DFT results

We ran HSEsol on Ba2OsGaO6 in Fm-3m, No. 225 (at the lattice parameters of Sr2OsGaO6) and found that its net moment is 0.30 μB per atom. When ordered FeSn0.5Si0.5 in P-6m2, No. 187 is calculated with DFT-PBE, the net moment is 0.71 μB per atom. When beta-cobalt metal (magnetic moments reversed on every other (001) plane) is calculated with DFT (LDA), the net moment is 0.00 μB per atom. Experimentally, Co (fcc, Fm-3m) has a saturation moment per atom of 1.7 μB (approximate value). We ran DFT-PBEsol on Mn3ZnN in Pm-3m, No. 221 (at the lattice parameters of Ni3ZnN) and found that its net moment is 0.78 μB per atom. We ran SCAN on murdochite-type Ni6MnO8 in Fm-3m, No. 225 (remark: not the ground state) and found that its net moment is 1.00 μB per atom. When Mn6RuPtO2 in P4/mmm, No. 123 is calculated with WC, the net moment is 1.86 μB per atom. We ran DFT-PBE on Li2Cu3F6 in C2/m, No. 12 and found that its net moment is 0.09 μB per atom. When MnFeCo2 in P4mm, No. 99 is calculated with DFT-PBEsol (remark: doubtful), the net moment is 0.63 μB per atom. We ran DFT-PBE on a sheet of Li3Ga2FeS6 (remark: not the ground state) and found that its net moment is 0.42 μB per atom. We ran DFT-PBE on Mn2Pt2GaBi in R3m, No. 160 (magnetic moments reversed on every other (0001) plane) and found that its net moment is 0.03 μB per atom. We ran DFT-r2SCAN on LaBi2FeO6 in R3, No. 146 and found that its net moment is 0.50 μB per atom. We ran DFT-r2SCAN on Ag2Mn3VO8 in R-3m, No. 166 and found that its net moment is 0.86 μB per atom. When TiNbCrN3 in P-3m1, No. 164 (P-3m1 atomic arrangement with 0% mixed pairs) is calculated with DFT-PBEsol, the net moment is 0.37 μB per atom. When Mg3FeSi2O8 in Pmc21 (-1% biaxial strain in the (001) plane) is calculated with DFT-r2SCAN, the net moment is 0.29 μB per atom. When bcc nickel is calculated with LDA (VWN), the net moment is 0.44 μB per atom. Measurements on Ni (bcc, Im-3m) find a saturation moment per atom of 0.52 μB (film, grown on GaAs(100), thickness up to 3.5 nm). We ran DFT (LDA) on SnMo2VS8 in P-6m2, No. 187 and found that its net moment is 0.00 μB per atom. When manganese tetraboride (MnB4) in Immm, No. 71 (magnetic moments reversed on every other (110) plane) is calculated with DFT-PBE, the net moment is 0.00 μB per atom. We ran DFT-PBEsol on Fe2CoNi in P2/m, No. 10 (+2% [010] uniaxial strain, lateral dimensions fixed) and found that its net moment is 1.88 μB per atom. We ran DFT-r2SCAN on CaCuFeF6 in P-31c and found that its net moment is 0.00 μB per atom. We ran DFT-r2SCAN on NaMgCoF6 in C2, No. 5 and found that its net moment is 0.15 μB per atom. When HfRu3 in Pm-3m, No. 221 is calculated with SCAN (remark: doubtful), the net moment is 0.00 μB per atom. When HfVNiSi4 in Cmcm, No. 63 is calculated with DFT-PBE, the net moment is 0.07 μB per atom. When Sr2HfRuO6 in I4/m (-1% biaxial strain in the (001) plane) is calculated with DFT-PBE, the net moment is 0.20 μB per atom. We ran PBE+U on YVF7 in P21/m, No. 11 and found that its net moment is 0.11 μB per atom.